[r2SCAN+D3(BJ)] Y6Si2CI6 (space group C2/m): formation energy from the elements = -1.5 eV/atom
[optB88-vdW] Ti2VSe6 (space group C2/m) (remark: doubtful: it includes the strain energy of another functional's geometry): formation energy from the elements = -1.0 eV/atom
[SCAN] WMoSeTe3 (space group Pmn21), sheet, 1 layer (remark: doubtful: it includes the strain energy of another functional's geometry): formation energy from the elements = -0.2 eV/atom
[MS-PBEl] CaCuZnAl (space group R3m) (remark: doubtful: it includes the strain energy of another functional's geometry): formation energy from the elements = -0.2 eV/atom
[hybrid DFT (HSE06)] Co11Pd3 (space group P3m1) (remark: doubtful): formation energy from the elements = -0.2 eV/atom
[DFT (PBEsol)] Pb2Cd2Sn4Te3S5 (space group Cm): formation energy from the elements = -0.4 eV/atom
[HSE06+D3(BJ)] NbSnTeS2Se (space group Cm) (remark: doubtful: it includes the strain energy of another functional's geometry): formation energy from the elements = -0.6 eV/atom
[DFT (PBEsol)] CaPt2In (space group P63/mmc): formation energy from the elements = -0.7 eV/atom
[MS1] WMoTe4 (space group Cmm2), 2D sheet, 1 ML (remark: doubtful: it includes the strain energy of another functional's geometry): formation energy from the elements = -0.2 eV/atom
[r2SCAN+D3(BJ)] In2Ga2S3Se3 (space group R3): formation energy from the elements = -0.7 eV/atom
[AM05] Ti2TaZn (space group P4/mmm) (remark: doubtful: it includes the strain energy of another functional's geometry): formation energy from the elements = -0.1 eV/atom
[MACE-MPA-0 (machine-learned potential)] Y3Ag2Al7 (space group R-3m): formation energy from the elements = -0.4 eV/atom
[r2SCAN+SOC] InAl3Sb3As (space group P1) (remark: doubtful: it includes the strain energy of another functional's geometry): formation energy from the elements = -0.3 eV/atom
[GAM] Ba2BiAs5 (space group Cm) (remark: doubtful: it includes the strain energy of another functional's geometry): formation energy from the elements = -0.4 eV/atom
[DFT (PBEsol)] MgV2O5 (space group Cmcm): formation energy from the elements = -2.5 eV/atom
[MACE-MPA-0 (machine-learned potential)] Hf2Ta2TeSe (space group Imma) (remark: doubtful: it includes the strain energy of another functional's geometry): formation energy from the elements = -0.6 eV/atom
[vdW-DF3-opt2] Hf2Mo2C3 (space group C2/m) (remark: doubtful: it includes the strain energy of another functional's geometry): formation energy from the elements = -0.7 eV/atom
[PET-OMat-S+D3(BJ) (machine-learned potential)] Sc2Sb2SeS5 (space group Pm): formation energy from the elements = -1.2 eV/atom
[PET-MAD-S 1.6 (machine-learned potential)] HfZrSe3 (space group R-3): formation energy from the elements = -1.5 eV/atom
[SCAN+rVV10] LiAl3In2S4Se4 (space group P-4) (remark: doubtful: it includes the strain energy of another functional's geometry): formation energy from the elements = -1.0 eV/atom
[DFT (r2SCAN)] Ca2AgCu2 (space group C2/c): formation energy from the elements = -0.2 eV/atom
[DFT (PBEsol)] InTaO4 (space group C2/m): formation energy from the elements = -2.4 eV/atom
[hybrid DFT (HSE06)] Hf4FeGa (space group P4/mcc) (remark: doubtful: it includes the strain energy of another functional's geometry): formation energy from the elements = -0.1 eV/atom
[DFT (r2SCAN)] Zr2Sn (space group I4/mcm): formation energy from the elements = -0.5 eV/atom
[DFT (PBEsol)] Ba3SrO8 (space group Fmmm): formation energy from the elements = -2.0 eV/atom
[hybrid DFT (HSE06)] Zn2Sn2PBi3 (space group C2) (remark: doubtful: it includes the strain energy of another functional's geometry): formation energy from the elements = 0.0 eV/atom
[r2SCAN+D3(BJ)] RhTeBr (space group C2/m), 2D sheet, 1 ML: formation energy from the elements = -0.5 eV/atom
[hybrid DFT (HSE06)] LiBa4B3N6 (space group Im-3m): formation energy from the elements = -1.1 eV/atom
[r2SCAN+D3(BJ)-ATM+SOC] Pt2AuZn7 (space group P3m1) (remark: doubtful: it includes the strain energy of another functional's geometry): formation energy from the elements = -0.3 eV/atom
[PET-OMAD-S (machine-learned potential)] Y4Sc3 (space group I4/mmm): formation energy from the elements = 0.1 eV/atom
[DFT (r2SCAN)] β-TaNO (space group P21/c): formation energy from the elements = -2.2 eV/atom
[r2SCAN+D3(BJ)] TiNbPdZn (space group P4mm): formation energy from the elements = -0.3 eV/atom